Simulation summary

Task: estimate the HSE06 ΔSCF on r²SCAN+rVV10 geometries result for a surface O atom (bonded to 4 Mg, and to Hf of the adsorbate; 0.4 Å above the adsorbate-free surface's top heavy atom) beside intact adsorbed Hf(NEtMe)4 on bare MgO(100) surface (surface coverage 0.71 nm⁻²) (remark: its lab check passed, but had no case like this).
Answer: core-level O 1s binding energy (from the vacuum level of the adsorbate-free surface, calibrated to one measured line) 533.95 eV and core-level O 1s binding-energy shift (relative to the substrate's own line) 0.26 eV

Q: What does PBEsol ΔSCF on r²SCAN+rVV10 geometries give for a surface O atom (bonded to H and 2 Al, and to W of the adsorbate; donating 2 H bonds to O; 0.1 Å below the adsorbate-free surface's top heavy atom; one of 2 alike) beside the adsorbed product of the step O-WCl4* + H2O → O-WCl3(OH)* + HCl (earlier: WCl5 binds at O-H and loses Cl as HCl) on hydroxylated α-Al2O3(0001), with 15.3 bridging OH per nm² (coverage 0.73 per nm²) (remark: its lab check passed, but had no case like this; the product may have lower forms)?
A: The core-level O 1s binding energy (from the vacuum level of the adsorbate-free surface, calibrated to one measured line) is 535.91 eV and the core-level O 1s binding-energy shift (relative to the substrate's own line) is 1.57 eV.

Task: estimate the HSE06 ΔSCF on r²SCAN+rVV10 geometries result for a surface O atom (bonded to 3 Zr, and to Mo of the adsorbate; 0.7 Å below the adsorbate-free surface's top heavy atom) beside intact adsorbed MoOCl4 on hydroxylated monoclinic ZrO₂ (-111) facet with 4.5 μ-OH groups per nm² (surface coverage 0.75 nm⁻²) (remark: its lab check passed, but had no case like this; a bond of the surface opens).
Answer: core-level O 1s binding energy (from the vacuum level of the adsorbate-free surface, calibrated to one measured line) 535.10 eV and core-level O 1s binding-energy shift (relative to the substrate's own line) 0.47 eV

Q: What does HSE06 ΔSCF on r²SCAN+rVV10 geometries give for an O atom (bonded to C, and to Hf of the surface; accepting an H bond from O) of intact adsorbed hexafluoroacetylacetone (enol) on monoclinic HfO₂ with a fluorinated (001) face carrying bridging fluorine at an areal density of 7.6 nm⁻² (surface coverage 0.95 nm⁻²) (remark: its lab check passed, but had no case like this; one of several forms of this termination; the surface is metastable, as it has a lower form; at best metastable, as a reacted form is lower)?
A: The core-level O 1s binding energy (from the vacuum level of the adsorbate-free surface, calibrated to one measured line) is 537.27 eV and the core-level O 1s binding-energy shift (relative to the substrate's own line) is 0.79 eV.

Task: estimate the PBEsol ΔSCF on r²SCAN+rVV10 geometries result for a surface O atom (bonded to H and Al, and to Hf of the adsorbate; donating an H bond to O; 0.1 Å above the adsorbate-free surface's top heavy atom) beside reacted Hf(NMe2)4 (turned into C8H26HfN4 (with H2 from the slab, on O)) on AlN(0001) with 0.75 ML OH and 0.25 ML H₂O together capping every top Al atom (surface coverage 1.00 nm⁻²) (remark: its lab check passed, but had no case like this; the slab has an unscreened polarization field; the surface is metastable, as it has a lower form; the slab's own field lowers the top's lines by roughly 0.55 eV against the substrate's; other products may be lower).
Answer: core-level O 1s binding energy (from the vacuum level of the adsorbate-free surface, calibrated to one measured line) 536.88 eV

Q: What does PBEsol ΔSCF on r²SCAN geometries give for an O atom (bonded to 3 Hf at 2.04 to 2.09 Å; 3.0 Å from the defect's centre; 4.4 Å into the monoclinic HfO2(010) from the electrode's outer plane) at Si on Hf's site (2.0 Å into the monoclinic HfO2(010) from the electrode's outer plane) in a stack of W(110)/m-HfO₂(010)/W(110) (+5.6 O/nm²) (remark: atoms' shifts narrowly missed their lab check; one small model of the interface; includes a wider rearrangement of the stack; the oxide's binding energies are probably too high)?
A: The core-level O 1s binding energy (from the Fermi level, calibrated to one measured line) is 530.91 eV.

Task: estimate the HSE06 ΔSCF on r²SCAN+rVV10 geometries result for a surface O atom (bonded to H and Si, and to Si of the adsorbate; donating an H bond to O; 0.1 Å below the adsorbate-free surface's top heavy atom) beside intact adsorbed SiH2 on α-quartz SiO₂(0001) surface at a geminal hydroxyl coverage of 9.7 nm⁻² (surface coverage 0.70 nm⁻²) (remark: its lab check passed, but had no case like this).
Answer: core-level O 1s binding energy (from the vacuum level of the adsorbate-free surface, calibrated to one measured line) 539.05 eV and core-level O 1s binding-energy shift (relative to the substrate's own line) 1.07 eV

Task: estimate the RPBE ΔSCF on r²SCAN+rVV10 geometries result for an O atom (in C4O4W; bonded to C, and to 3 W of the surface) of the adsorbed product of the step W(CO)5* → W(CO)4* + CO* (earlier: W(CO)6 dissociates at its bond to CO) on bare (110)-oriented tungsten surface (surface coverage 0.88 nm⁻²) (remark: its lab check passed, but had no case like this; the product may have lower forms).
Answer: core-level O 1s binding energy (from the Fermi level, calibrated to one measured line) 531.78 eV

Q: What does HSE06 ΔSCF on r²SCAN+rVV10 geometries give for a surface O atom (bonded to H and Zn, and to Al of the adsorbate; 0.2 Å above the adsorbate-free surface's top heavy atom) beside the adsorbed product of the step O-H* + AlMe2(OiPr) → O-AlMe(OiPr)* + CH4 on hydroxylated wurtzite-phase ZnO(10-10) carrying 3.0 terminal and 3.0 bridging OH with 3.0 co-adsorbed H₂O per nm² (surface coverage 0.75 nm⁻²) (remark: its lab check passed, but had no case like this; the product may have lower forms)?
A: The core-level O 1s binding energy (from the vacuum level of the adsorbate-free surface, calibrated to one measured line) is 537.33 eV and the core-level O 1s binding-energy shift (relative to the substrate's own line) is 2.38 eV.

Task: estimate the PBEsol ΔSCF on r²SCAN geometries result for an O atom (bonded to 3 Hf at 1.98 to 2.13 Å; 3.4 Å from the defect's centre; 4.3 Å into the monoclinic HfO2(001) from the electrode's outer plane) at Nb on Hf's site (2.2 Å into the monoclinic HfO2(001) from the electrode's outer plane) in a stack of metal-insulator-metal stack (monoclinic HfO₂(001), Ti₃AlC(001) electrodes) (remark: atoms' shifts narrowly missed their lab check; one small model of the interface; the stack's own moments are left out; the oxide's binding energies are probably too high).
Answer: core-level O 1s binding energy (from the Fermi level, calibrated to one measured line) 531.18 eV

Task: estimate the HSE06 ΔSCF on r²SCAN+rVV10 geometries result for a surface O atom (bonded to 2 La, and to Hf of the adsorbate; 0.2 Å below the adsorbate-free surface's top heavy atom) beside the adsorbed product of the step O-Hf(NMe2)3* + H2O → O-Hf(NMe2)2(OH)* + HNMe2 (earlier: Hf(NMe2)4 binds at O-H and loses NMe2 as HNMe2) on hydroxylated hexagonal La₂O₃(0001) (10.0 OH/nm²) (surface coverage 0.83 nm⁻²) (remark: its lab check passed, but had no case like this; one of several forms of this termination; the surface is metastable, as it has a lower form; the product may have lower forms; a little less sure, as it converged slowly).
Answer: core-level O 1s binding energy (from the vacuum level of the adsorbate-free surface, calibrated to one measured line) 532.34 eV

Task: estimate the LAK ΔSCF on r²SCAN geometries result for an O atom (bonded to 1 Si at 1.66 Å and 1 Ta at 1.92 Å with an angle of 141°; 2.7 Å from the defect's centre; 2.2 Å into the amorphous SiO2 from the electrode's outer plane) at interstitial N (2.0 Å into the amorphous SiO2 from the electrode's outer plane) in a stack of TaN(001)/amorphous SiO₂/TaN(001) with an excess of 4.0 O atoms nm⁻² (remark: atoms' shifts narrowly missed their lab check; one small model of the interface; atoms move off their sites; the oxide's binding energies are probably too high).
Answer: core-level O 1s binding energy (from the Fermi level, calibrated to one measured line) 530.66 eV

Q: What does PBEsol ΔSCF on r²SCAN+rVV10 geometries give for a surface O atom (bonded to Cu, and to C and Al of the adsorbate; 1.2 Å above the adsorbate-free surface's top heavy atom) beside reacted AlMe3 (split into CH3Al (on O), CH3 (on O) and CH3CuO (with CuO from the slab, with no bond to the surface)) on bare Cu₂O(111) surface (surface coverage 0.81 nm⁻²) (remark: its lab check passed, but had no case like this; another termination may be more stable; the surface is metastable, as it has a lower form; includes a rearrangement of the slab; other products may be lower)?
A: The core-level O 1s binding energy (from the vacuum level of the adsorbate-free surface, calibrated to one measured line) is 536.56 eV and the core-level O 1s binding-energy shift (relative to the substrate's own line) is 0.56 eV.

Q: What does PBEsol ΔSCF on r²SCAN+rVV10 geometries give for a surface O atom (bonded to Ti, and to Ti of the adsorbate; level with the adsorbate-free surface's top heavy atom; one of 2 alike) beside the adsorbed product of the step O-H* + O-TiI3* → (O)2TiI2* + HI (earlier: TiI4 binds at O-H and loses I as HI) on anatase TiO₂(001) hydroxylated to 4.7 terminal OH groups/nm² (surface coverage 0.78 nm⁻²) (remark: its lab check passed, but had no case like this; the real surface's full reconstruction is left out; the product may have lower forms)?
A: The core-level O 1s binding energy (from the vacuum level of the adsorbate-free surface, calibrated to one measured line) is 536.00 eV and the core-level O 1s binding-energy shift (relative to the substrate's own line) is 0.32 eV.

Task: estimate the PBEsol ΔSCF on r²SCAN+rVV10 geometries result for a surface O atom (bonded to 2 Ga and In, and to In of the adsorbate; 2.7 Å below the adsorbate-free surface's top heavy atom) beside the adsorbed product of the step O-InCl2* + H2O → O-InCl(OH)* + HCl (earlier: InCl3 monomer binds at O-H and loses Cl as HCl) on a-InGaZnO₄ with OH coverage of 6.9 nm⁻² (surface coverage 0.86 nm⁻²) (remark: its lab check passed, but had no case like this; one small patch, and a learned potential made the glass; the surface is metastable, as it has a lower form; the product may have lower forms).
Answer: core-level O 1s binding energy (from the vacuum level of the adsorbate-free surface, calibrated to one measured line) 535.33 eV and core-level O 1s binding-energy shift (relative to the substrate's own line) 0.68 eV

Task: estimate the RPBE ΔSCF on r²SCAN+rVV10 geometries result for an O atom (bonded to C, and to Ru of the surface; one of 2 alike) of intact adsorbed dicobalt hexacarbonyl tert-butylacetylene on bare RuAl(110) surface (surface coverage 1.00 nm⁻²) (remark: its lab check passed, but had no case like this; partly dissociated, with a bond stretched by over 18%; at best metastable, as a reacted form is lower).
Answer: core-level O 1s binding energy (from the Fermi level, calibrated to one measured line) 530.81 eV

Task: estimate the r²SCAN ΔSCF on r²SCAN+rVV10 geometries result for a surface O atom (bonded to 3 In, and to Ga of the adsorbate; 0.4 Å below the adsorbate-free surface's top heavy atom) beside the adsorbed product of the step O-H* + GaMe3 → O-GaMe2* + CH4 on hydroxylated bixbyite In2O3(111), with 3.4 bridging OH per nm² (coverage 0.56 per nm²) (remark: its lab check passed, but had no case like this; the product may have lower forms).
Answer: core-level O 1s binding energy (from the vacuum level of the adsorbate-free surface, calibrated to one measured line) 534.19 eV, core-level O 1s binding-energy shift (relative to the substrate's own line) 0.32 eV, initial-state part of the O 1s shift (relative to the substrate's own line) 0.13 eV and final-state (screening) part of the O 1s shift (relative to the substrate's own line) 0.19 eV

Q: What does r²SCAN ΔSCF on r²SCAN+rVV10 geometries give for an O atom (bonded to Mo, and to Cu of the surface) of intact adsorbed MoO2Cl2 on bare Cu(100) (coverage 0.99 per nm²) (remark: its lab check passed, but had no case like this; at best metastable, as a reacted form is lower)?
A: The core-level O 1s binding energy (from the Fermi level, calibrated to one measured line) is 530.36 eV.

Q: What does PBEsol ΔSCF on r²SCAN geometries give for an O atom (bonded to 2 W at 2.19 to 2.20 Å and 2 Hf at 2.23 to 2.25 Å; 2.6 Å from the defect's centre; 1.6 Å into the orthorhombic Hf0.5Zr0.5O2 from the electrode's outer plane that the polarization points away from) at an O vacancy (1.4 Å outside the electrode's outer plane that the polarization points away from) in a stack of orthorhombic Hf₀.₅Zr₀.₅O₂ capacitor with W(001) electrodes and 6.0 excess oxygen atoms per nm² (remark: atoms' shifts narrowly missed their lab check; one small model of the interface; the stack has a lower, rebuilt form; atoms move off their sites; the defect has rebonded away from its first site; the oxide's binding energies are probably too high)?
A: The core-level O 1s binding energy (from the Fermi level, calibrated to one measured line) is 530.66 eV.

Q: What does r²SCAN ΔSCF on r²SCAN+rVV10 geometries give for an O atom (in C3CoO3; bonded to C, and to Ti of the surface; O-C 1.18 Å, O-surface Ti 2.43 Å) of reacted Co(CO)3(NO) (split into C3CoO3 (on Si and Ti), N (on Si and Ti) and O (on Si and Ti)) on bare C54-TiSi2(001) (coverage 0.64 per nm²) (remark: its lab check passed, but had no case like this; the thin slab distorts; the surface is metastable, as it has a lower form; other products may be lower)?
A: The core-level O 1s binding energy (from the Fermi level, calibrated to one measured line) is 532.79 eV.

Q: What does PBEsol ΔSCF on r²SCAN+rVV10 geometries give for an O atom (in C5H7O2; bonded to C, and to 2 Y of the surface) of reacted acetylacetone (enol) (split into C5H7O2 (on Y) and H (on O)) on hydroxyl-terminated bixbyite Y₂O₃(111) with 3.1 bridging OH groups per square nanometer (surface coverage 0.52 nm⁻²) (remark: its lab check passed, but had no case like this; other products may be lower)?
A: The core-level O 1s binding energy (from the vacuum level of the adsorbate-free surface, calibrated to one measured line) is 535.81 eV and the core-level O 1s binding-energy shift (relative to the substrate's own line) is 2.66 eV.

Task: estimate the r²SCAN ΔSCF on r²SCAN+rVV10 geometries result for an O atom (bonded to C, and to Ge of the surface; accepting an H bond from O) of intact adsorbed hexafluoroacetylacetone (enol) on clean (100) surface of germanium with p(2×2) ordering of buckled dimers (surface coverage 0.78 nm⁻²) (remark: its lab check passed, but had no case like this).
Answer: core-level O 1s binding energy (from the vacuum level of the adsorbate-free surface, calibrated to one measured line) 536.53 eV

Task: estimate the HSE06 ΔSCF on r²SCAN+rVV10 geometries result for an O atom (in C3H7O; bonded to C, and to Ga of the surface) of reacted iPrOH (split into C3H7O (on Ga) and H (on N)) on bare GaN(10-10) surface (surface coverage 1.01 nm⁻²) (remark: its lab check passed, but had no case like this; other products may be lower).
Answer: core-level O 1s binding energy (from the vacuum level of the adsorbate-free surface, calibrated to one measured line) 535.17 eV

Q: What does PBEsol ΔSCF on r²SCAN+rVV10 geometries give for a surface O atom (bonded to H and Sn, and to Ga of the adsorbate; 0.1 Å above the adsorbate-free surface's top heavy atom; one of 2 alike) beside the adsorbed product of the step O-H* + O-GaEt2* → (O)2GaEt* + C2H6 (earlier: GaEt3 binds at O-H and loses Et as C2H6) on hydroxylated rutile SnO₂(110) with 4.7 terminal and 4.7 bridging OH per nm² (surface coverage 0.78 nm⁻²) (remark: its lab check passed, but had no case like this; the product may have lower forms)?
A: The core-level O 1s binding energy (from the vacuum level of the adsorbate-free surface, calibrated to one measured line) is 537.27 eV and the core-level O 1s binding-energy shift (relative to the substrate's own line) is 1.33 eV.

Task: estimate the RPBE ΔSCF on r²SCAN+rVV10 geometries result for an O atom (bonded to C and Si, and to Mo of the surface; one of 3 alike) of intact adsorbed Si(nPr)(OMe)3 on bare (110)-oriented molybdenum surface (surface coverage 0.65 nm⁻²) (remark: its lab check passed, but had no case like this; at best metastable, as a reacted form is lower).
Answer: core-level O 1s binding energy (from the Fermi level, calibrated to one measured line) 533.40 eV